Computed values

Compound  Symmetry  Functional  Bader partial charge averaged over C sites [e]  Bader partial charge averaged over H sites [e]  Bader partial charge averaged over S sites [e]
dibenzotetrathiafulvalene  No. 2  r2SCAN+rVV10  -0.10  0.07  0.23